DFT results

compound  system  theory  remark  BE(Rh 3d5/2) relative to the Fermi edge with single-line experimental calibration [eV]  XPS chemical shift of Rh 3d5/2 from the substrate component [eV]
bare Rh(111)  surface Rh atom (bonded to 9 Rh, and to Cl of the adsorbate; 0.1 Å above the adsorbate-free surface's top heavy atom) beside intact adsorbed ZrCl4, coverage 1.01 per nm²  PBEsol ΔSCF on r2SCAN+rVV10 geometries  its lab check passed, but had no case like this  306.93  -0.29